Formula  System  Theory  Remark  Log10 of the rate constant of crossing the barrier in s⁻¹ (from the adsorbed state, 25 °C)  Log10 of the rate constant of crossing the barrier in s⁻¹ (from the adsorbed state, 250 °C)  Log10 of the rate constant of crossing the barrier in s⁻¹ (from the adsorbed state, 600 °C)
α-cristobalite SiO2(101) with 4.9 NH2 per nm²  etch step (*O)SiF3 + HF(g) + HF(g) → *OH + HF(g) + SiF4(g) (HF breaking the last Si-O back bond, with a second HF as the proton's relay; once the site has reacted with 2 HF), 1.63 nm² cell  transition-state theory on rev-vdW-DF2//r²SCAN+rVV10  r2SCAN+rVV10 missed its lab check on barriers; a higher saddle may lie on the way; a lower path may exist; a proton is already shared or passed in the adsorbed state; other bonds change too; the surface is metastable, as it has a lower form  -16.4  -3.7  3.1